DFT results

| compound | symmetry | case | functional | remark | net moment [μB per atom] | expt. |
|---|---|---|---|---|---|---|
| Ti4CoCu8Al3 | P4/mmm | at 16 GPa | DFT (LDA) | - | 0.0 | - |
| Fe4PtPd3 | P4/mmm | - | DFT-PBEsol | - | 1.6 | - |
| Co4Si | I4/m | spins ferromagnetic | WC | - | 0.9 | - |
| CuAl2-type FeGe2 | - | shear strain of +4.5% between the [110] and [001] directions | AM05+SOC | - | 0.4 | - |
| Gd2CuO4 | I4/mmm | -0.8% [100] uniaxial strain | optB86b-vdW+U+SOC | - | 2.0 | - |
| Ta4Cr3C7 | R3 | ferromagnetic alignment | DFT (LDA) | - | 0.0 | - |
| Cu2MnSiSSe3 | Cm | at the lattice parameters of Cu2CdSiSSe3 | TASK | - | 0.6 | - |
| MnCo2Sn | Fm-3m | +0.5% biaxial strain in the (111) plane | BLYP | - | 1.3 | unstrained MnCo2Sn (Fm-3m): saturation moment per atom 1.27 μB |
| Mn2CoPt2Pd3 | Amm2 | at the lattice parameters of Mn2CoPt2Ni3 | DFT (r2SCAN) | - | 1.4 | - |
| NiSeO3 | Pnma | -3% isotropic strain within the (001) plane | r2SCAN+rVV10 | not the ground state | 0.4 | - |
| Ru2Cu7Al3 | I-4m2 | +1% isotropic strain within the (001) plane | DFT-PBEsol | - | 0.0 | - |
| AcFeO6Cl | P312 | - | DFT-PBEsol | - | 0.2 | - |